First-principles data

EuAuIn2 (Cmcm, #63) by DFT (r2SCAN) → Fermi-level density of states g(EF) in the presence of SOC 0.79 per eV per atom
LaSnO (P4/nmm, #129) by DFT (r2SCAN) → Fermi-level density of states g(EF) in the presence of SOC 0.22 per eV per atom
Ag2BeSnTe4 (I-42m, #121) by r2SCAN+rVV10 → Fermi-level density of states g(EF) in the presence of SOC 0.07 per eV per atom
HfTi3Se (Pnma, #62) by DFT (r2SCAN) → Fermi-level density of states g(EF) in the presence of SOC 0.78 per eV per atom
BiIn3Te2 (I4/mmm) by r2SCAN+rVV10 → Fermi-level density of states g(EF) in the presence of SOC 0.34 per eV per atom
ThSb (Fm-3m, #225) by r2SCAN+rVV10 → Fermi-level density of states g(EF) in the presence of SOC 0.70 per eV per atom
Bi2Nb3S6 (P6_3/mcm, #193) by DFT (r2SCAN) → Fermi-level density of states g(EF) in the presence of SOC 0.32 per eV per atom
SnGe6Te8 (R-3, #148) by r2SCAN+rVV10 → Fermi-level density of states g(EF) in the presence of SOC 0.09 per eV per atom
Ta3NbS8 (R-3m) by r2SCAN+rVV10 → Fermi-level density of states g(EF) in the presence of SOC 0.52 per eV per atom, spin-orbit-corrected cohesive energy E_coh 5.74 eV/atom
PtSn2Bi2Se2 (C2/m, #12) by r2SCAN+rVV10 → Fermi-level density of states g(EF) in the presence of SOC 0.56 per eV per atom
TlCu4S3 (P4/mmm, #123) by DFT (r2SCAN) → Fermi-level density of states g(EF) in the presence of SOC 0.46 per eV per atom
Sc6As5Te (C2/m, #12) by DFT (r2SCAN) → Fermi-level density of states g(EF) in the presence of SOC 0.20 per eV per atom
TaVTe4 (P2/m, #10) by r2SCAN+rVV10 → Fermi-level density of states g(EF) in the presence of SOC 0.09 per eV per atom
BiRhS2 (P3m1, #156) by r2SCAN+rVV10 → Fermi-level density of states g(EF) in the presence of SOC 0.18 per eV per atom
AlTeSe4 (P2/m, #10) by r2SCAN+rVV10 → Fermi-level density of states g(EF) in the presence of SOC 0.31 per eV per atom
U3Si2C2 (I4/mmm, #139) by DFT (r2SCAN) → Fermi-level density of states g(EF) in the presence of SOC 0.71 per eV per atom
Hf2Co12P7 (P-6, #174) by DFT (r2SCAN) → Fermi-level density of states g(EF) in the presence of SOC 0.29 per eV per atom, spin-orbit-corrected cohesive energy E_coh 5.05 eV/atom
plattnerite (PbO2) by DFT (r2SCAN) → Fermi-level density of states g(EF) in the presence of SOC 0.05 per eV per atom
SbAs (R3m, #160) by r2SCAN+rVV10 → Fermi-level density of states g(EF) in the presence of SOC 0.09 per eV per atom
Ba2Ir3O10 (C2/m, #12) by DFT (r2SCAN) → Fermi-level density of states g(EF) in the presence of SOC 0.29 per eV per atom
MnP-type RhSb by DFT (r2SCAN) → Fermi-level density of states g(EF) in the presence of SOC 0.37 per eV per atom
In2Ta3Se6 (P-6m2, #187) by r2SCAN+rVV10 → Fermi-level density of states g(EF) in the presence of SOC 0.32 per eV per atom
Ca6AgAu2 (Immm) by DFT (r2SCAN) → Fermi-level density of states g(EF) in the presence of SOC 0.69 per eV per atom